Simulation summary

When the band of the O-H stretch of weakly hydrogen-bonded OH bonded to Si (one mode per cell) at the reacting site before the step Si-O-H* + HfCl4 → Si-O-HfCl3* + HCl (earlier: SiCl4 binds at O-H and loses Cl as HCl, then H2O replaces the grafted group's Cl with OH, releasing HCl (three times)) on α-cristobalite SiO2(101) surface with 4.9 single silanol groups per nm² (1.6 nm² cell) is calculated with rev-vdW-DF2 (remark: not checked against measurements), the infrared intensity per cell for polarization perpendicular to the surface is 2.5 km/mol.
We ran r2SCAN+rVV10 on the band of the rock of SiH2 bonded to Ge and Si (mixed with the rock of SiH3 bonded to Si; one mode per cell) at the reacting site after the step Si2H6(g) → Si2H5* + H* (at two bonded surface atoms (bare Si and bare Ge)) on Si(110) covered with hydrogen except at the reacting site (1.3 nm² cell) (remark: not checked against measurements; the product may have lower forms; less sure, as it couples to atoms that were held) and found that its infrared intensity per cell for polarization perpendicular to the surface is 0.4 km/mol.